Simulation summary

UCu4Au (space group F-43m) was studied in r2SCAN, where its colour CIELAB (L*) equals 77, its colour CIELAB (a*) equals -3, its colour CIELAB (b*) equals -2 and its colour CIELAB (C*) equals 4.
MgRh3Sn2 intermetallic (space group Cmmm, no. 65) was studied in r2SCAN, where its colour CIELAB (L*) equals 75, its colour CIELAB (a*) equals 0.00, its colour CIELAB (b*) equals 1 and its colour CIELAB (C*) equals 1.
ZrRhAu intermetallic (space group P63/mmc, no. 194) was studied in r2SCAN, where its colour CIELAB (L*) equals 77, its colour CIELAB (a*) equals 0.00, its colour CIELAB (b*) equals -4 and its colour CIELAB (C*) equals 4.
Within r2SCAN, VFeZn intermetallic (space group P3m1, no. 156) is found to have a colour CIELAB (L*) of 81, a colour CIELAB (a*) of -2, a colour CIELAB (b*) of 4 and a colour CIELAB (C*) of 4.
Within r2SCAN, Fe2Ga3 (space group P-3m1) is found to have a colour CIELAB (L*) of 75, a colour CIELAB (a*) of 3, a colour CIELAB (b*) of -2 and a colour CIELAB (C*) of 4.
Within r2SCAN, dinickel germanide (space group P63/mmc, no. 194) is found to have a colour CIELAB (L*) of 74, a colour CIELAB (a*) of -2, a colour CIELAB (b*) of 10 and a colour CIELAB (C*) of 10.
Y3Ag2Sn intermetallic (space group Cmmm, no. 65) was studied in r2SCAN, where its colour CIELAB (L*) equals 75, its colour CIELAB (a*) equals -1, its colour CIELAB (b*) equals 5 and its colour CIELAB (C*) equals 5.
Within r2SCAN, BaPd5 intermetallic (space group P6/mmm, no. 191) is found to have a colour CIELAB (L*) of 79, a colour CIELAB (a*) of 4, a colour CIELAB (b*) of 0.00 and a colour CIELAB (C*) of 4.
Within r2SCAN, Ba5Sn3 (space group I4/mcm) is found to have a colour CIELAB (L*) of 73, a colour CIELAB (a*) of 1, a colour CIELAB (b*) of 8 and a colour CIELAB (C*) of 8.
Within r2SCAN, BaAl2Sn2 intermetallic (space group P4/nmm, no. 129) is found to have a colour CIELAB (L*) of 80, a colour CIELAB (a*) of -1, a colour CIELAB (b*) of -4 and a colour CIELAB (C*) of 4.
Within r2SCAN, the thulium nickel boride Tm3Ni7B2 (space group P63/mmc, no. 194) is found to have a colour CIELAB (L*) of 80, a colour CIELAB (a*) of 2, a colour CIELAB (b*) of 4 and a colour CIELAB (C*) of 4.
LaMg2Au4Al intermetallic (space group R-3m, no. 166) was studied in r2SCAN, where its colour CIELAB (L*) equals 84, its colour CIELAB (a*) equals 3, its colour CIELAB (b*) equals -5 and its colour CIELAB (C*) equals 6.